Calculated properties

* adsorbate-free hexagonal-phase La$_{2}$O$_{3}$(0001), ordered monolayer of the sulfonic acid C12H26O3S (R-SO3H → RSO3* + H*, R = dodecyl, H* on a surface anion), packing density 3.74 molecules/nm², 2 per supercell: rev-vdW-DF2 (remark: this kind of calculation missed its lab check; includes a rearrangement of the surface) monolayer height, measured from the uncoated surface's highest atom to the molecules' highest atom with H omitted 13.2 Å
* m-HfO$_{2}$, S$_\text{O}$–W$_\text{Hf}$ pair, most favourable atomic arrangement for each defect charge: HSE06 (remark: its two charges lie on unlike sites or axes; not checked against measurements) ε(0/+) − E$_{v}$ 3.27 eV, pressure dependence of the (+1/0) level above E$_{V}$, d(E$_{T}$ − E$_{V}$)/dP -52 meV/GPa, pressure dependence of the (+1/0) level depth below E$_{C}$, d(E$_{C}$ − E$_{T}$)/dP 52 meV/GPa
* GaN(0001) with three Cl for every four top Ga atoms, recoil ejection of Ga from the surface, Ga given 7.093 eV along the outward surface normal, 3 Ga-N and 2 Ga-Cl bonds to the rest of the surface, Δz = 2.12 Å below the highest atom, 1.05 nm² cell, 0 K, single run: r²SCAN molecular dynamics (remark: may be off, as the trajectory didn't conserve energy well) potential energy gain after 13.47 fs 1.14 eV, potential energy gain after 25.66 fs 2.92 eV, potential energy gain after 48.11 fs 3.90 eV, potential energy gain after 81.8 fs 5.34 eV, potential energy gain after 123.9 fs 5.57 eV, potential energy gain after 180.04 fs 5.47 eV
* theta-Al$_{2}$O$_{3}$ (space group C2/m), Mg$_\text{Al}$–N$_\text{O}$ pair, most favourable atomic arrangement for each defect charge: HSE06 (remark: its two charges lie on unlike sites or axes; not checked against measurements) ε(0/+) − E$_{v}$ 1.53 eV, pressure dependence of the (+1/0) level above E$_{V}$, d(E$_{T}$ − E$_{V}$)/dP -2 meV/GPa, pressure dependence of the (+1/0) level depth below E$_{C}$, d(E$_{C}$ − E$_{T}$)/dP 47 meV/GPa
* OH⁻-induced Si–H bond rupture in Si(SiH$_{3}$)$_{3}$-H (a molecular model of silicon) in aqueous media, explicit solvation by 4 further H2O, 1 mol dm⁻³ etchant, by an associative mechanism: r²SCAN-D4/SMD//B3LYP-D4 (remark: this method missed its lab check) maximum Gibbs energy rise from the reactants or any minimum to a later transition state at 25 °C 65.1 kJ/mol, log10 k (Eyring, per bond, k in s⁻¹, 25 °C, 1 M etchant) 1.4
* 4H-SiC (space group P63mc), B on Si's site next to Ga on Si's site, 4H polytype, charge 0, C1 symmetry: HSE06 at r²SCAN's lattice length of the shortest B–C bond at the defect center in a supercell of 96 lattice sites with single-k-point sampling 1.612 Å
* bare Pt(111), ordered monolayer of the sulfonic acid C10H5F17O3S (R-SO3H → RSO3* + ½ H2, R = 1H,1H,2H,2H-perfluorodecyl): optB88-vdW on rev-vdW-DF2 geometries (remark: this kind of calculation missed its lab check; at one density or more, includes a rearrangement of the surface) most favourable monolayer density in terms of energy per molecule (of 2.5, 3 and 3.75) 3.75 molecules/nm²
* zinc-blende CdTe (space group F-43m), Y on Cd's site, charge +1, atom: Te with 3 Cd at 2.89 Å and 1 Y at 2.95 Å, 3.0 Å from the defect: r2SCAN ground-state partial charge on tellurium from Bader analysis -0.84 e, change in Te Bader charge relative to the perfect crystal -0.24 e
* Ge(111) with a single hydrogen atom chemisorbed on each first-layer germanium atom, etch step (*Ge)3Ge(OH) + H2O(g) + H2O(g) → (*Ge)2Ge(OH)2 + *GeH + H2O(g) (H2O breaking the Ge-Ge back bond, with a second H2O as the proton's relay), lateral cell size: 1.25 nm²: r²SCAN+rVV10 ZPE correction to E$_{a}$ (adsorbed state → TS) -0.17 eV, ZPE correction to the transition-state energy relative to the separated reactants 0.04 eV, ZPVE correction to ΔE$_{coads}$ of the two molecules in the pre-reaction state 0.20 eV, ΔE$_{ZPE}$ (separated reactants → separated products) -0.02 eV
* tetragonal P4mm PbTiO$_{3}$(001) ferroelectric capacitor with Cu(001) electrodes under short-circuit boundary conditions, t = 17 cation planes, TiO$_{2}$ termination, face-centred cubic Cu electrodes at the film's in-plane lattice constant, abrupt monodomain slab: r²SCAN+rVV10 (remark: not checked against measurements; the electrode is strained by up to 8.7%; carriers spilled into the film in r2SCAN+rVV10, so barriers and fields reflect a pinned band edge, not the interface) out-of-plane polarization at the film center normalized to the bulk value 74 %
* Si-I, As$_\text{Si}$–Pt$_\text{Si}$ pair, overall spin moment 0 μB when the defect charge is +1, 1 μB when it is 0: HSE06 (remark: such barriers missed their lab check, and real ones can be far lower) activation barrier for capture of an electron at charge +1, Marcus model 0.35 eV, Marcus barrier for valence-band hole capture by the 0 charge state 0.44 eV
* the reaction Ru(PhEt)(chd)* → Ru(chd)* + PhEt* on Ru(10-11), PhEt: ethylbenzene, chd: 1,3-cyclohexadiene: harmonic transition-state theory on r²SCAN+rVV10//rev-vdW-DF2 (remark: the same calculation in rev-vdW-DF2 missed its lab check on barriers; an adsorbate's ring lies on the surface, and has nearly left its metal; the path may rise further; only an estimate, as no saddle converged) log10 of the reverse rate constant in s⁻¹ at 300 °C, per site at unit coverages -24.6
* reaction 1/2 [ScCl3]2(g) + 5/6 Si3H8(g) → ScSi(s) + 3/2 SiCl2(g) + 10/3 H2(g): r²SCAN+rVV10//rev-vdW-DF2 (remark: this method missed its lab check, putting depositions too far uphill) electronic reaction energy ΔE$_{r}$ 3.60 eV, reaction Gibbs energy at 200 °C with all gaseous species at partial pressures of 1 bar 1.54 eV, reaction Gibbs energy at 300 °C with all gaseous species at partial pressures of 1 bar 1.16 eV, reaction Gibbs energy at 400 °C with all gaseous species at partial pressures of 1 bar 0.78 eV
* MoO$_{2}$Cl$_{2}$ on clean diamond(100) with an (2×1) reconstruction of unbuckled dimers, non-dissociative adsorption, θ = 0.99 nm⁻²: r²SCAN+rVV10 (remark: partly dissociated, with a bond stretched by over 18%) surface distortion energy 1.75 eV, adsorbate distortion energy 5.78 eV, interaction energy of the strained adsorbate and surface in the distortion/interaction analysis -10.46 eV, dispersion component of the adsorption energy from the nonlocal correlation functional -0.58 eV, ΔZPVE upon adsorption 0.06 eV, highest harmonic vibrational frequency of the adsorbate 1080 1/cm
* OH-terminated amorphous SiO$_{2}$ (4.1 OH nm⁻²), band of the antisymmetric C-H stretch of CH3 bonded to N (the 2nd highest in wavenumber of 3 such; 2 modes per cell) at the reacting site before the step O-H* + (O)2Hf(NEtMe)2* → (O)3Hf(NEtMe)* + HNEtMe (earlier: Hf(NEtMe)4 binds at O-H and loses NEtMe as HNEtMe, then the grafted group loses NEtMe as HNEtMe to another O-H), slab model with a cell area of 1.5 nm²: PBEsol (remark: one small patch, and a learned potential made the glass) bond length averaged over the stretching bonds 1.108 Å
* amorphous In-Zn oxide (In:Zn = 2:1), O atom (bonded to 3 In; 3.68 Å from the defect) at interstitial H (charge +1; as a hydroxyl; nearest metals Zn at 2.3 Å, In at 2.6 Å, In at 2.7 Å, In at 2.8 Å and In at 3.0 Å): r2SCAN (remark: not checked against measurements; a learned potential made the glass; without the cell's charged background, about 0.2 eV higher per unit of positive charge; with the core hole its sign may differ) O 1s XPS binding energy shift (initial-state approximation) referenced to the mean of all O sites in the defect-free film 0.24 eV, initial-state O 1s core-level shift (CLS) from the same atom's binding energy in the pristine structure 0.23 eV
* thermal ALD of RhAl on Al/Rh-terminated RhAl(110) using Rh(CH$_{2}$CHCH$_{2}$)$_{3}$, Al(CH$_{3}$)$_{2}$Cl and H$_{2}$ in sequence, doses: 10 Pa for 2 s then 100 Pa for 10 s then 100 Pa for 10 s, with 5 s purges: a mean-field microkinetic model on RPBE//rev-vdW-DF2 (worse than guessing on published processes) (remark: this model missed its lab check; the model has no sink for the precursor's carbon, so any that stays limits growth; no growth of RhAl, with solid C favoured; that may be false, as this functional puts deposition too far uphill) net Al growth per cycle at 300 °C 0.00 atoms/nm², net Rh growth per cycle at 300 °C 0.00 atoms/nm²
* a regular Si-O bond near the interface of SiO2 on 4H-SiC(11-20), 0.2 Å into the 4H-SiC from interface 1, total charge 0, reaction: Si-O + H2O → Si-OH + H-O: r²SCAN+rVV10 (remark: one path at one site in one model; may include a change elsewhere in the stack; the products have a lower arrangement; not checked against measurements) E$_{FS}$ − E(site⁰) − E(H$_{2}$O, gas) 1.45 eV
* OH-terminated amorphous InGaZnO$_{4}$ (6.9 OH nm⁻²), band of the rock of CH2 bonded to C and Zn (mixed with the rock of CH3 bonded to C; one mode per cell) at the reacting site before the step O-H* + O-ZnEt* → (O)2Zn* + C2H6 (earlier: ZnEt2 binds at O-H and loses Et as C2H6), slab model with a cell area of 1.2 nm²: PBEsol (remark: such values missed their lab check in r2SCAN+rVV10; one small patch, and a learned potential made the glass) harmonic frequency 614 1/cm
* ($\bar{1}$11)-oriented monoclinic ZrO$_{2}$ after surface hydroxylation (4.5 × 10¹⁴ OH/cm² in bridging sites), C atom (bonded to 3 H and Si; one of 3 alike) of intact adsorbed SiHMe3, at a coverage of 0.75/nm²: r²SCAN ΔSCF on r²SCAN+rVV10 geometries (remark: its lab check passed, but had no case like this) binding energy E$_{b}$ of the carbon 1s level with respect to the vacuum level of the surface without adsorbates (calibrated to one measured line) 289.35 eV
* Ge at the Σ9 (221)[1-10] symmetric tilt grain boundary in bcc Mo, most stable interstitial site, one solute atom per 0.89 nm²: r2SCAN (remark: this method missed its lab check) energy of the segregated solute minus that of the solute on a substitutional site in bulk Mo -0.87 eV
* Si$_{3}$H$_{8}$* → SiH$_{3}$SiH$_{2}$SiH$_{2}$* + H* step on Si-terminated Mo$_{3}$Si(110) at a PF$_{3}$ precoverage of 3.7 nm⁻², periodic surface cell of 1.35 square nanometres: harmonic transition-state theory on r²SCAN+rVV10//rev-vdW-DF2 (remark: the same calculation in rev-vdW-DF2 missed its lab check on clean surfaces' barriers; the layer rearranges into a higher form than its reference, and a lower one may exist) base-10 logarithm of the forward reaction rate constant in s⁻¹ at 200 °C 12.1, base-10 logarithm of the forward reaction rate constant in s⁻¹ at 300 °C 12.3, base-10 logarithm of the forward reaction rate constant in s⁻¹ at 400 °C 12.5, log10 of the reverse rate constant in s⁻¹ at 300 °C, per site at unit coverages 9.2, decadic logarithm of the reactive sticking coefficient at 300 °C in the absence of blocking by the layer 0.0
* rutile GeO2 (space group P42/mnm), interstitial Ar, in the lowest form on its migration path: PBEsol (remark: not checked against measurements) algebraically smallest eigenvalue of P$_{ij}$, the elastic dipole tensor, in the 0 charge state (positive if the crystal expands) 15.9 eV, median of the three elastic dipole tensor eigenvalues for the defect with charge 0 (positive when the crystal tends to expand) 32.6 eV, maximum eigenvalue of the elastic dipole tensor P$_{ij}$ for q = 0 (positive = expansive) 32.6 eV
* P21/c Hf$_{0.5}$Zr$_{0.5}$O$_{2}$ with 12.5% of the cations replaced by Gd, charge-balanced by O vacancies at 3.12% site concentration, polar-phase (001) in-plane lattice, ε$_{∥}$ = +2%, this phase in its lowest-energy epitaxial orientation, single quasirandom Hf$_{14}$Zr$_{14}$Gd$_{4}$O$_{62}$ supercell: PBEsol (remark: not checked against measurements) total energy relative to the ferroelectric orthorhombic (Pca2_1) film -55.0 meV per formula unit